First-principles data

Mg5PdAl (space group P4/mmm), neutral Al vacancy, 56-atom cell, from the pure elements
functional: mBEEF
remark: doubtful: it includes the strain energy of another functional's geometry
defect formation enthalpy ΔHf: 0.90 eV

KNaSmNbO5 (space group P4/nmm), neutral Na-on-K antisite, 36-atom cell, from the pure elements
functional: r²SCAN
remark: doubtful: the cells may be in different spin or electronic states, so their differences needn't come from the stated change
defect formation enthalpy ΔHf: 0.29 eV

trigonal Ba2Ag (space group No. 157), neutral Ag-site vacancy (V_Ag) (site 1 of 2), 27-atom cell, Ba-rich
functional: LDA
remark: doubtful: it includes the strain energy of another functional's geometry
defect formation enthalpy ΔHf: 1.13 eV

tetragonal Ba2AgZn4Ge3 (space group No. 115), neutral Zn-site vacancy (V_Zn) (site 1 of 3), 40-atom cell, from the pure elements
functional: GGA-PBEsol
defect formation enthalpy ΔHf: 1.05 eV

orthorhombic Ba2SiS4 (barium orthothiosilicate) (space group No. 40), neutral S antisite on the Si site (S_Si), 28-atom cell, from the pure elements
functional: GGA-PBEsol
defect formation enthalpy ΔHf: 3.98 eV

SrCa3Zn8 (space group P3m1), neutral H interstitial, 36-atom cell, from the pure elements
functional: GGA-PBEsol
defect formation enthalpy ΔHf: -0.12 eV

tetragonal Y2PtGa8 (space group No. 123), neutral Ga-site vacancy (V_Ga) (site 2 of 3), 33-atom cell, from the pure elements
functional: SG4
remark: doubtful: it includes the strain energy of another functional's geometry
defect formation enthalpy ΔHf: 1.33 eV

tetragonal MgPb2S2Se (space group No. 139), neutral Mg-site vacancy (V_Mg), 30-atom cell, from the pure elements
functional: BEEF-vdW
remark: doubtful: it includes the strain energy of another functional's geometry
defect formation enthalpy ΔHf: 3.72 eV